Simulation summary

rev-vdW-DF2 run on Ti(N(CH3)2)2Cl adsorbed on Al-terminated Al3Ti(110) finished: minimum Ti(ads)-Ti(surf) bond distance = 2.78 Å, shortest Ti–Al bond length between adsorbate and surface = 2.85 Å, shortest N–Al bond length between adsorbate and surface = 2.01 Å, r(Ti–N) within the adsorbate = 2.11 Å, r(C–N) within the adsorbate = 1.48 Å, r(Ti–Cl) within the adsorbate = 2.26 Å